- hydroxylated hexagonal La<sub>2</sub>O<sub>3</sub>(0001) with a surface OH concentration of 10.0 × 10¹⁴ cm⁻², O atom (in C4H10AlO; bonded to C and Al, and to La of the surface; accepting 2 H bonds from O) of the adsorbed product of the step O-H* + AlMe2(OiPr) → O-AlMe(OiPr)* + CH4, adsorption density 0.83 nm⁻²: r2SCAN on r2SCAN+rVV10 geometries (remark: one of several forms of this termination; the surface is metastable, as it has a lower form; the product may have lower forms; a little less sure, as it converged slowly) Bader charge of O with the core hole (hole charge included) -0.79 e, Bader electrons gained by the adsorbate upon core-hole creation (overestimates the charge transfer) 0.13
- monoclinic ZrO2 [P21/c], Ga on Zr's site next to interstitial F, charge 0, on the O site with 3 Zr at 2.05 to 2.16 Å: DFT-r2SCAN atoms-in-molecules (AIM) charge of one oxygen atom 3.9 Å from the defect's center -1.34 e, atoms-in-molecules (AIM) charge of one zirconium atom 4.0 Å from the defect's center 2.67 e, atoms-in-molecules (AIM) charge of one zirconium atom 4.6 Å from the defect's center 2.66 e
- beta-gallium sesquioxide, (Be<sub>Ga</sub> + Hf<sub>Ga</sub>) complex, net charge 0, at one Ga lattice position having 6 O atoms 1.94 to 2.08 Å away and another having 4 O atoms 1.84 to 1.87 Å away: DFT-r2SCAN atoms-in-molecules (AIM) charge of one oxygen atom 2.8 Å from the defect's center -1.40 e, atoms-in-molecules (AIM) charge of one oxygen atom 2.9 Å from the defect's center -1.41 e, O Bader charge (mean of 2 atoms, 3.1 Å from defect centre) -1.33 e, atoms-in-molecules (AIM) charge of one oxygen atom 3.8 Å from the defect's center -1.33 e, Ga Bader charge (mean of 2 atoms, 3.9 Å from defect centre) 1.91 e, atoms-in-molecules (AIM) charge of one gallium atom 4.1 Å from the defect's center 1.99 e
- baddeleyite-type hafnium(IV) oxide, (Sr<sub>Hf</sub> + F<sub>i</sub>) complex, in the q = -3 charge state: DFT-r2SCAN atoms-in-molecules (AIM) charge of one oxygen atom 2.1 Å from the defect's center -1.28 e, atoms-in-molecules (AIM) charge of one oxygen atom 2.2 Å from the defect's center -1.27 e, atoms-in-molecules (AIM) charge of one oxygen atom 2.7 Å from the defect's center -1.35 e, atoms-in-molecules (AIM) charge of one oxygen atom 2.8 Å from the defect's center -1.28 e, atoms-in-molecules (AIM) charge of one hafnium atom 2.8 Å from the defect's center 2.64 e, atoms-in-molecules (AIM) charge of one oxygen atom 2.9 Å from the defect's center -1.30 e